* elemental silicon (Si), defect pair of a substitutional Sb dopant and a substitutional Sb dopant (Sb<sub>Si</sub>–Sb<sub>Si</sub>), μ<sub>tot</sub>(q = +2) = 0 μB, μ<sub>tot</sub>(q = +1) = 1 μB: DD-r2SCAN (remark: the pair isn't bound at some charges; depends on the cell's size) ΔQ in the one-dimensional configuration coordinate diagram (+2/+1) 0.42 amu^½ Å, max. atomic displacement, +2/+1 0.03 Å
* gallium mononitride (GaN), defect pair of Ga-site Ca and N-site S (Ca<sub>Ga</sub>–S<sub>N</sub>), μ<sub>tot</sub>(q = +1) = 1 μB, μ<sub>tot</sub>(q = 0) = 0 μB: HISS ΔQ in the one-dimensional configuration coordinate diagram (+1/0) 2.01 amu^½ Å, max. atomic displacement, +1/0 0.14 Å
* indium gallium zinc oxide (InGaZnO<sub>4</sub>) in P2/m, defect pair of Zn-site Al and a vacancy on the In sublattice (Al<sub>Zn</sub>–V<sub>In</sub>), cation-ordered structure, In site coordinated by 6 O, average distance 2.19 Å, total magnetic moment 2 μB for q = 0 and 1 μB for q = -1: HISS (remark: one charge is never the lowest (negative U); the same atoms are lower as another defect; the spin is unsure) ΔQ in the one-dimensional configuration coordinate diagram (0/-1) 3.66 amu^½ Å, max. atomic displacement, 0/-1 0.23 Å
* β-trisilicon tetranitride, defect pair of Si-site Hf and O in an interstitial position (Hf<sub>Si</sub>–O<sub>i</sub>), net magnetization 1 μB (q = -1), 0 μB (q = -2), metastable geometry for q = -2: DD-r2SCAN (remark: one charge is never the lowest (negative U)) ΔQ in the one-dimensional configuration coordinate diagram (-1/-2) 2.96 amu^½ Å, max. atomic displacement, -1/-2 0.27 Å
* beta-Ga2O3 in C2/m, K on Ga's site, on the Ga site with 6 O neighbours at a mean 2.00 Å, net spin 1 μB at charge +1 and 0 μB at charge 0: HSE (remark: the same atoms are lower as another defect) ΔQ in the one-dimensional configuration coordinate diagram (+1/0) 2.53 amu^½ Å, max. atomic displacement, +1/0 0.17 Å
* α-Al2O3 in R-3c, interstitial Fe, net spin 2 μB at charge +4 and 1 μB at charge +3: HISS (remark: an unsure charge correction) ΔQ in the one-dimensional configuration coordinate diagram (+4/+3) 1.01 amu^½ Å, max. atomic displacement, +4/+3 0.07 Å
* A-lanthanum sesquioxide, O-site C (C<sub>O</sub>), μ<sub>tot</sub>(q = 0) = 2 μB, μ<sub>tot</sub>(q = -1) = 1 μB: HISS ΔQ in the one-dimensional configuration coordinate diagram (0/-1) 2.41 amu^½ Å, max. atomic displacement, 0/-1 0.08 Å
* wurtzite AlN in P63mc, Zn on Al's site next to a vacancy of N, net spin 0 μB at charge 0 and 1 μB at charge -1: HISS ΔQ in the one-dimensional configuration coordinate diagram (0/-1) 1.89 amu^½ Å, max. atomic displacement, 0/-1 0.15 Å
* hafnium(IV) oxide (HfO<sub>2</sub>) in Pca2<sub>1</sub>, O-site N (N<sub>O</sub>), O site in a shell of 4 Hf, mean radius 2.18 Å, charge states 0 and -1 with net moments of 1 μB and 0 μB respectively, the 0 state being metastable: HSE ΔQ in the one-dimensional configuration coordinate diagram (0/-1) 3.33 amu^½ Å, max. atomic displacement, 0/-1 0.13 Å
* 4H-carborundum, defect pair of a vacancy on the Si sublattice and H in an interstitial position (V<sub>Si</sub>–H<sub>i</sub>), at a hexagonal (h) Si lattice site, total spin moment 2 μB in the -1 charge state and 1 μB in the -2 charge state, a metastable rather than ground state in the -2 charge state: DD-r2SCAN (remark: the spin is unsure) ΔQ in the one-dimensional configuration coordinate diagram (-1/-2) 0.86 amu^½ Å, max. atomic displacement, -1/-2 0.06 Å
* O vacancy near the interface of Hf<sub>0.5</sub>Zr<sub>0.5</sub>O<sub>2</sub>/SiO<sub>2</sub> on Si(001), 3.6 Å into the amorphous Hf0.5Zr0.5O2 from interface 2, the first interface of SiO2 with Hf0.5Zr0.5O2, at a site bonded to 1 Hf + 3 Zr: HSE (remark: one site in one model; one charge is only metastable; the glass itself may hold the carrier; the defect moves or rebonds away from this site; not converged with the cell's size; a lower structure may be missing; this method missed its lab check; includes rebonding) ΔQ = (Σ m<sub>i</sub> ΔR_i²)^½ between charge states +2 and 0 12.0 amu^½ Å
* gallium monoarsenide (GaAs), Ga-site Ir (Ir<sub>Ga</sub>), μ<sub>tot</sub>(q = +1) = 1 μB, μ<sub>tot</sub>(q = 0) = 2 μB: r²SCAN (remark: the spin is unsure) ΔQ in the one-dimensional configuration coordinate diagram (+1/0) 2.23 amu^½ Å, max. atomic displacement, +1/0 0.09 Å